Task: estimate the RPBE at r2SCAN's lattice result for As on Si's site next to interstitial C in 4H-SiC in P63mc (4H polytype, charge 0, Cs symmetry).
Answer: C–C bond length at the defect 1.406 Å

Q: What does r2SCAN+rVV10 give for a surface C atom (bonded to 3 C, and to Mo of the adsorbate; 0.1 Å above the adsorbate-free surface's top heavy atom) beside the adsorbed product of the step C-H* + MoO2Cl2 → C-MoO2Cl* + HCl on diamond(111), with one H on each top C atom (coverage 1.14 per nm²) (remark: the product may have lower forms)?
A: The C-C bond distance is 1.54 Å and the C–Mo bond length to the adsorbate is 2.25 Å.

Q: What does PBEsol at r2SCAN's lattice give for a C-for-O substitution adjacent to a C-for-O substitution (CO–CO) in orthorhombic hafnium oxide (HfO2) in Pca21 (charge -2, at a 3-fold site of O and a 4-fold site of O, C1 symmetry)?
A: The C–C bond length at the defect is 1.518 Å.